Simulation summary

## Co₂Ge in P4/nmm, #129
r²SCAN results
mean Bader charge (Co): 0.07 e
mean Bader charge (Ge): -0.14 e

## ZrPtZn in Pnma
r²SCAN results
mean Bader basin volume (Zr): 14.0 Å³
mean Bader basin volume (Pt): 24.7 Å³
mean Bader basin volume (Zn): 13.5 Å³